{"compound": "Os(0001) at 400 °C and 100 Pa", "method": "RPBE", "minimum energy change for swapping with a second-layer atom [eV]": 0.00, "activation energy for O + H [eV]": 1.67, "activation barrier for OH + H [eV]": 0.80}
{"compound": "Sc₂CuTlSe₄", "space_group": "R3m", "method": "HSE06", "computed minimum vertical gap between the valence and conduction bands [eV]": 1.87}
{"compound": "KMgH3", "space_group": "Pm-3m", "method": "r2SCAN", "magnetic moment per atom [μB/atom]": 0.00}
{"compound": "wurtzite boron arsenide", "system": "gap: HSE06, wavelength: 589, thickness: 500", "method": "r2SCAN with independent particles and HSE06's gap, at 589 nm", "refractive index at 589 nm (for photon energies below the direct gap)": 3.07, "Δn at 589 nm (for hν < direct Eg)": 0.109}
{"compound": "RuCa₂H₆", "space_group": "Fm3̄m", "method": "r2SCAN+rVV10", "atomic volume [Å3/atom]": 10.2}
{"compound": "AuZr₂", "space_group": "I4/mmm", "system": "(110) facet", "method": "r2SCAN+rVV10", "surface formation energy [J m-2]": 2.08}
{"compound": "CuLaC", "space_group": "C2/m", "method": "r2SCAN+rVV10", "atomic volume [Å3/atom]": 18.6}
{"compound": "CsMgPt5Bi2", "space_group": "P4/mmm", "system": "(001) surface", "method": "r2SCAN+rVV10", "surface formation energy [J m-2]": 0.31}
{"compound": "L12 Ir₃Zr", "space_group": "Pm3̄m", "system": "(110) facet", "method": "PBE", "surface formation energy [J m-2]": 2.65}
{"compound": "RuTcThP₂", "space_group": "Pnma", "method": "r2SCAN", "magnetic moment per atom [μB/atom]": 0.00}
{"compound": "Si: silicon with 3 Si removed, in charge state −1, structure 445951", "method": "PBEsol", "energy relative to the starting structure [eV]": -0.26}
{"compound": "NbAg₃Se₄", "space_group": "P4̄3m", "method": "derived from HSE06, and from the study of doping limits (r2SCAN+rVV10, against HSE06's band edges)", "energy difference between the n-type and p-type doping limits [eV]": 1.21}